Simulation summary

| compound | symmetry | method | specific surface energy [J/m2] |
|---|---|---|---|
| (101)-oriented Al2Fe5Mn surface | P-4m2, no. 115 | r2SCAN meta-GGA | 2.00 |
| (103)-oriented HfThO4 surface | I4_1/a, no. 88 | r²SCAN+rVV10 | 1.57 |